DFT results

potassium chromium disulfide (P-3m1), (11-20) facet, 5.4 Å thick film by HSE06 → ionization energy 4.08 eV
NaHf2VF11 (C2/m) by r2SCAN → lattice constant a 9.147 Å, lattice constant b 6.744 Å, lattice constant c 7.749 Å
NbO2 (P-1), (010) surface, 8.6 Å film by PBEsol+DMFT → largest lasting moment of a d shell in the paramagnet 0.080 μB, largest instantaneous moment of a d shell 1.466 μB
Ta5W4Pt (P4/mmm) by r2SCAN → energy of formation -0.19 eV/atom